Simulation summary

A (100)-oriented surface of AlCrO₆Sb (P4₂nm) (top layer 3 O, then AlCrSb) was studied in r2SCAN+U, where its Cr magnetic moment (topmost sites, within atomic spheres) equals 1.62 μB.
Within r2SCAN+rVV10, a (100)-oriented surface of ordered Mg₀.₅Zn₀.₅Se (Pmn2₁) (top layer MgZnSe₂, then MgZnSe₂, from the bulk band edges) is found to have an electron affinity χ of 3.72 eV.
A chemically disordered alloy of Zn₀.₂₅Cd₀.₇₅GeP₂ (I-42d) was studied in HSE06 hybrid DFT, where its theoretical Eg equals 1.76 eV.
ordered CdTe₀.₂S₀.₈ (I-4m2) was studied in r2SCAN+rVV10 with HSE06 band edges, where its p-type doping limit above the VBM equals -0.24 eV and its n-type Fermi-level limit below the conduction band edge equals -0.56 eV.
Within r2SCAN with HSE06 band edges, a Ni dopant on a Zn site (Ni_{Zn}) in ordered Hg₀.₅Zn₀.₅S (Pmn2₁) (remark: further charges may be stable) is found to have a number of unpaired electrons (q = +1) of 3 and a number of unpaired electrons (q = 0) of 2.
Ba in dilute solid solution in Ni₂SiY (Pnma) was studied in r2SCAN meta-GGA (remark: it replaces Y), where its solution energy referenced to the solute chemical potential at saturation equals 2.05 eV and its relaxation volume ΔV_rel equals 10.1 Å³ per solute atom.
Within r2SCAN with HSE06 band edges, a Nb dopant on a Hf site (Nb_{Hf}) in BaHfO₉Si₃ (P-6c2) is found to have a number of unpaired electrons (q = +1) of 0.00, a number of unpaired electrons (q = 0) of 1 and a number of unpaired electrons (q = -1) of 2.
Within r2SCAN+U, a (110)-oriented surface of beta-Mn₂O₇V₂ (top layer O, then O and Mn) is found to have a change in distance of the outermost O atoms from the slab midplane on relaxation of 0.06 angstrom.
Cl on S's site in spinel Y2MgS4 (Fd-3m) (in the growth that favours it most) was studied in r2SCAN with HSE06 band edges (remark: further charges may be stable), where its defect formation energy ΔHD,q (q = +1, EF = EV) equals -2.17 eV and its defect formation energy ΔHD,q (q = 0, EF = EV) equals 0.57 eV.
Within r2SCAN with HSE06 band edges, an In dopant on a Cd site (In_{Cd}) in CdN₈Na₄U₃ (R-3m) (remark: further charges may be stable) is found to have a transition level ε(+/0) measured from the VBM of 1.92 eV and a transition level ε(+/0) measured down from the CBM of 0.36 eV.
A (001)-oriented surface of Al₄GeIr (I4₁/amd) (top layer half a layer of Al, then IrGe) was studied in r2SCAN meta-GGA, where its azimuthally averaged tensile surface stress equals 1.2 N/m.
A chemically disordered alloy of Sr₀.₃₁₂Ba₂.₆₈₈GeO (Pnma) was studied in r2SCAN+rVV10, where its mean atomic volume equals 30.0 Å3/atom.
Within HSE06 hybrid DFT, Ag hopping between interstitial positions in diamond-cubic Si (q=+1) is found to have a migration barrier in all three dimensions of 0.41 eV.
A Cr dopant on an Al site (Cr_{Al}) in Al₅Bi₃O₁₂ (Ia-3d) (site 24d at 0.38 0 0.25) was studied in r2SCAN with HSE06 band edges (remark: further charges may be stable), where its E_ZPL (hole capture, initial charge 0) equals 2.53 eV, its dFC (hole capture, initial charge state 0) equals 1.31 eV, its mean phonon energy of the q → q + 1 hole-capture transition with q = 0 equals 67 meV, its S (Huang–Rhys, lower bound) for h⁺ capture at q = 0 equals 19.4, its classical barrier ΔEb for non-radiative hole capture in the 0 charge state equals 0.28 eV and its luminescence band maximum for radiative capture of a hole by the defect with charge 0 equals 1.22 eV.
Within HSE06 hybrid DFT, Fe migration by the interstitial mechanism in YF3 (Pnma) (orthorhombic, charge 0, unpaired electrons: 2) (remark: The lowest form's or the saddle's largest moves, in the smaller cell and then in HSE06, add up to over 0.8 Å, so HSE06's value is less sure) is found to have a migration barrier along [0 1 0] of 0.28 eV.
Within r2SCAN+rVV10, a (010)-oriented surface of K₂PtTe₂ (Immm) (top layer Te, then K₂Pt, from the bulk band edges) is found to have an electron affinity χ of 3.91 eV.